DFT results

Formula & Space group & Case & Functional & Remark & Volume [Å^3/atom] \\
\hline
Rh4SmLaSi4 & Cmmm & (010) plane strained biaxially by -1% & CHGNet 0.3.0 (machine-learned potential) & - & 17 \\
SnAlCa6O2 & Fm-3m & - & r2SCAN & - & 22 \\
NiV3Ge2Si2 & Pmm2 & - & r2SCAN & - & 13 \\
Bi8Te3 & R-3m & at 6 GPa & GFN1-xTB (tight binding) & - & 30 \\
MgInCl5 & Immm & - & HSE06 & - & 27 \\
SnZrO4 & P-42_1m & - & MACE-MPA-0+D3(BJ) (machine-learned potential) & - & 13 \\
GaNb4C3 & P6_3/mmc & (0001) plane strained biaxially by +0.8% & PBEsol & - & 13 \\
Fe3Pd3Mn2 & Pmmm & +0.8% biaxial strain in the (001) plane & PBEsol & not the ground state & 13 \\
BiKSeTe & R3m & - & LAK & - & 35 \\
SnNiFe2 & P4/mmm & - & r2SCAN & - & 14 \\
AlGaY2N4 & C2/m & uniaxial strain ε = +1% along [010] & HSE06 & - & 12 \\
Li2CsCl3 & P-4m2 & - & r²SCAN+SOC & - & 25 \\